DFT results

* the gas-phase reaction InH2(SiMe3) → InH + SiHMe3: transition-state theory on CCSD(T)//PBE0-D3(BJ) (remark: not checked against measurements) common logarithm of the unimolecular rate coefficient in the high-pressure limit (s⁻¹), 200 °C -1.4, common logarithm of the unimolecular rate coefficient in the high-pressure limit (s⁻¹), 300 °C 0.9, common logarithm of the unimolecular rate coefficient in the high-pressure limit (s⁻¹), 400 °C 2.6
* gas-phase reaction Sr(OiPr)2 → Sr(OH)(OiPr) + propene: transition-state theory on ωB97M-V//PBE0-D3(BJ) (remark: not checked against measurements) common logarithm of the unimolecular rate coefficient in the high-pressure limit (s⁻¹), 200 °C -15.2, common logarithm of the unimolecular rate coefficient in the high-pressure limit (s⁻¹), 300 °C -10.2, common logarithm of the unimolecular rate coefficient in the high-pressure limit (s⁻¹), 400 °C -6.7
* gas-phase reaction GaCl2(NEt2) → GaHCl2 + EtN=CHMe: transition-state theory on CCSD(T)//PBE0-D3(BJ) (remark: not checked against measurements) common logarithm of the unimolecular rate coefficient in the high-pressure limit (s⁻¹), 200 °C -5.2, common logarithm of the unimolecular rate coefficient in the high-pressure limit (s⁻¹), 300 °C -2.0, common logarithm of the unimolecular rate coefficient in the high-pressure limit (s⁻¹), 400 °C 0.4
* the gas-phase reaction SnMe3Et → SnHMe3 + C2H4: transition-state theory on PBE0-D3(BJ) (remark: not checked against measurements) common logarithm of the unimolecular rate coefficient in the high-pressure limit (s⁻¹), 200 °C -23.0, common logarithm of the unimolecular rate coefficient in the high-pressure limit (s⁻¹), 300 °C -16.7, common logarithm of the unimolecular rate coefficient in the high-pressure limit (s⁻¹), 400 °C -12.2
* gas-phase reaction Hf(NMe2)3(O2CH) → HfH(NMe2)3 + CO2: transition-state theory on CCSD(T)//PBE0-D3(BJ) (remark: not checked against measurements) common logarithm of the unimolecular rate coefficient in the high-pressure limit (s⁻¹), 200 °C -7.9, common logarithm of the unimolecular rate coefficient in the high-pressure limit (s⁻¹), 300 °C -4.2, common logarithm of the unimolecular rate coefficient in the high-pressure limit (s⁻¹), 400 °C -1.6
* gas-phase reaction ReO3(OiPr) → ReO3(OH) + propene: transition-state theory on CCSD(T)//PBE0-D3(BJ) (remark: not checked against measurements) common logarithm of the unimolecular rate coefficient in the high-pressure limit (s⁻¹), 200 °C -7.4, common logarithm of the unimolecular rate coefficient in the high-pressure limit (s⁻¹), 300 °C -3.6, common logarithm of the unimolecular rate coefficient in the high-pressure limit (s⁻¹), 400 °C -1.0
* gas-phase reaction Bi(vinyl)3 → BiH(vinyl)2 + C2H2: transition-state theory on ωB97M-V//PBE0-D3(BJ) (remark: not checked against measurements; spin-contaminated; a lower saddle may have been missed) common logarithm of the unimolecular rate coefficient in the high-pressure limit (s⁻¹), 200 °C -17.4, common logarithm of the unimolecular rate coefficient in the high-pressure limit (s⁻¹), 300 °C -11.8, common logarithm of the unimolecular rate coefficient in the high-pressure limit (s⁻¹), 400 °C -7.8
* gas-phase reaction SnMe3(OEt) → SnMe3(OH) + C2H4: transition-state theory on ωB97M-V//PBE0-D3(BJ) (remark: not checked against measurements) common logarithm of the unimolecular rate coefficient in the high-pressure limit (s⁻¹), 200 °C -14.8, common logarithm of the unimolecular rate coefficient in the high-pressure limit (s⁻¹), 300 °C -9.7, common logarithm of the unimolecular rate coefficient in the high-pressure limit (s⁻¹), 400 °C -6.2
* the gas-phase reaction GaMe2(NMe2) → GaHMe2 + MeN=CH2: transition-state theory on ωB97M-V//PBE0-D3(BJ) (remark: not checked against measurements) common logarithm of the unimolecular rate coefficient in the high-pressure limit (s⁻¹), 200 °C -5.3, common logarithm of the unimolecular rate coefficient in the high-pressure limit (s⁻¹), 300 °C -2.0, common logarithm of the unimolecular rate coefficient in the high-pressure limit (s⁻¹), 400 °C 0.3
* gas-phase reaction ZnMe(iBu) → ZnHMe + Me2C=CH2: transition-state theory on ωB97M-V//PBE0-D3(BJ) (remark: not checked against measurements) common logarithm of the unimolecular rate coefficient in the high-pressure limit (s⁻¹), 200 °C -7.0, common logarithm of the unimolecular rate coefficient in the high-pressure limit (s⁻¹), 300 °C -3.4, common logarithm of the unimolecular rate coefficient in the high-pressure limit (s⁻¹), 400 °C -0.9
* gas-phase reaction HfCp(OiPr)3 → HfCp(OH)(OiPr)2 + propene: transition-state theory on ωB97M(2)//PBE0-D3(BJ) (remark: not checked against measurements) common logarithm of the unimolecular rate coefficient in the high-pressure limit (s⁻¹), 200 °C -15.4, common logarithm of the unimolecular rate coefficient in the high-pressure limit (s⁻¹), 300 °C -10.3, common logarithm of the unimolecular rate coefficient in the high-pressure limit (s⁻¹), 400 °C -6.7
* gas-phase reaction TaF4(NEtMe) → TaF4(NHMe) + C2H4: transition-state theory on ωB97M-V//PBE0-D3(BJ) (remark: not checked against measurements) common logarithm of the unimolecular rate coefficient in the high-pressure limit (s⁻¹), 200 °C -19.0, common logarithm of the unimolecular rate coefficient in the high-pressure limit (s⁻¹), 300 °C -13.3, common logarithm of the unimolecular rate coefficient in the high-pressure limit (s⁻¹), 400 °C -9.2
* gas-phase reaction Bi(iPr)3 → BiH(iPr)2 + propene: transition-state theory on ωB97M(2)//ωB97M-V (remark: not checked against measurements) common logarithm of the unimolecular rate coefficient in the high-pressure limit (s⁻¹), 200 °C -12.2, common logarithm of the unimolecular rate coefficient in the high-pressure limit (s⁻¹), 300 °C -7.7, common logarithm of the unimolecular rate coefficient in the high-pressure limit (s⁻¹), 400 °C -4.5
* gas-phase reaction B(NHtBu)3 → B(NH2)(NHtBu)2 + Me2C=CH2: transition-state theory on CCSD(T)//PBE0-D3(BJ) (remark: not checked against measurements) common logarithm of the unimolecular rate coefficient in the high-pressure limit (s⁻¹), 200 °C -18.7, common logarithm of the unimolecular rate coefficient in the high-pressure limit (s⁻¹), 300 °C -13.2, common logarithm of the unimolecular rate coefficient in the high-pressure limit (s⁻¹), 400 °C -9.2
* gas-phase reaction SeH(iBu) → SeH2 + Me2C=CH2: transition-state theory on r²SCAN-D4//PBE0-D3(BJ) (remark: not checked against measurements) common logarithm of the unimolecular rate coefficient in the high-pressure limit (s⁻¹), 200 °C -12.4, common logarithm of the unimolecular rate coefficient in the high-pressure limit (s⁻¹), 300 °C -7.8, common logarithm of the unimolecular rate coefficient in the high-pressure limit (s⁻¹), 400 °C -4.5
* gas-phase reaction MoHCl4 → MoCl3 + HCl: transition-state theory on PBE0-D3(BJ) (remark: not checked against measurements; the products need a change of spin) common logarithm of the unimolecular rate coefficient in the high-pressure limit (s⁻¹), 200 °C 2.9, common logarithm of the unimolecular rate coefficient in the high-pressure limit (s⁻¹), 300 °C 4.9, common logarithm of the unimolecular rate coefficient in the high-pressure limit (s⁻¹), 400 °C 6.3